Simulation summary

r2SCAN+rVV10 run on 5-fold site on the ScF3(100) surface, top Sc atom (originally bonded to 5 F) carrying 1 en (en = ethylenediamine), 1.62 nm² surface cell (remark: includes a rearrangement of the surface) finished: Bader charge on Sc = 2.24 e, total Bader charge on the ligands = 0.19 e, outward displacement Δz of the scandium atom = 0.30 Å, length of the shortest bond between Sc and a surface atom = 2.06 Å, number of surface bonds retained by the Sc atom = 5